Computed values

r2SCAN+rVV10 predicts that BiS6Y3 (R-3, rhombohedral) has a specific heat capacity at constant volume c_V (T = 298 K) of 0.346 J/(g K). r2SCAN gives AlIrMnTa (F-43m, cubic) a specific heat capacity at constant volume c_V (T = 298 K) of 0.198 J/(g K). r2SCAN+rVV10 gives Ba2S2SnTe2 (P2_1/m, monoclinic) a specific heat capacity at constant volume c_V (T = 298 K) of 0.234 J/(g K). r2SCAN gives CoC2N4H2 (Pnnm, orthorhombic) a specific heat capacity at constant volume c_V (T = 298 K) of 0.904 J/(g K). r2SCAN predicts that AsNaZn (P4/nmm, tetragonal) has a specific heat capacity at constant volume c_V (T = 298 K) of 0.440 J/(g K). r2SCAN+rVV10 predicts that Ag2S (P21212) has a specific heat capacity at constant volume c_V (T = 298 K) of 0.288 J/(g K). r2SCAN predicts that La6NiGe2S14 (P3) has a specific heat capacity at constant volume c_V (T = 298 K) of 0.354 J/(g K). r2SCAN predicts that AuBaFSe (Cmme, orthorhombic) has a specific heat capacity at constant volume c_V (T = 298 K) of 0.221 J/(g K). r2SCAN+rVV10 gives Ag2Al2Se3Te (C2, monoclinic) a specific heat capacity at constant volume c_V (T = 298 K) of 0.292 J/(g K). r2SCAN+rVV10 predicts that Tl2C2O4 (P21/c) has a specific heat capacity at constant volume c_V (T = 298 K) of 0.274 J/(g K). r2SCAN+U gives F5OV2 (P1, triclinic) a specific heat capacity at constant volume c_V (T = 298 K) of 0.751 J/(g K). r2SCAN gives As3PSi2Zn2 (C2, monoclinic) a specific heat capacity at constant volume c_V (T = 298 K) of 0.398 J/(g K). r2SCAN predicts that AsCrFeO3Sr2 (P4/nmm, tetragonal) has a specific heat capacity at constant volume c_V (T = 298 K) of 0.420 J/(g K). r2SCAN+rVV10 gives Rb2Se2Te (Cmc2_1, orthorhombic) a specific heat capacity at constant volume c_V (T = 298 K) of 0.268 J/(g K). r2SCAN gives Li10PbSi2O10 (C2/m) a specific heat capacity at constant volume c_V (T = 298 K) of 0.810 J/(g K). r2SCAN gives BeS2Zn (P3m1, trigonal) a specific heat capacity at constant volume c_V (T = 298 K) of 0.597 J/(g K). r2SCAN gives AgGeTeO6 (C2/c) a specific heat capacity at constant volume c_V (T = 298 K) of 0.404 J/(g K). r2SCAN predicts that Ca3N2 (C2/m, monoclinic) has a specific heat capacity at constant volume c_V (T = 298 K) of 0.723 J/(g K). r2SCAN gives CuO10U3 (P-1, triclinic) a specific heat capacity at constant volume c_V (T = 298 K) of 0.298 J/(g K). r2SCAN gives F6Li2Pt (P4_2/mnm, tetragonal) a specific heat capacity at constant volume c_V (T = 298 K) of 0.557 J/(g K). r2SCAN+rVV10 predicts that Br6LiNaPb2 (R3, rhombohedral) has a specific heat capacity at constant volume c_V (T = 298 K) of 0.263 J/(g K). r2SCAN+U predicts that Cr3NaO8 (C2/m, monoclinic) has a specific heat capacity at constant volume c_V (T = 298 K) of 0.698 J/(g K). r2SCAN gives BaFMnP (P4/nmm, tetragonal) a specific heat capacity at constant volume c_V (T = 298 K) of 0.381 J/(g K). r2SCAN+U+rVV10 gives Rb3V2Br9 (P63/mmc) a specific heat capacity at constant volume c_V (T = 298 K) of 0.314 J/(g K).